Simulation summary

| compound | symmetry | method | remark | E_mix (ref. In2PSb and In2PAs, both C2/m) [meV/atom] |
|---|---|---|---|---|
| In6P3SbAs2 | C2/m, monoclinic | PBEsol | doubtful: the cell and its end members may not have kept one structure | 6.909 |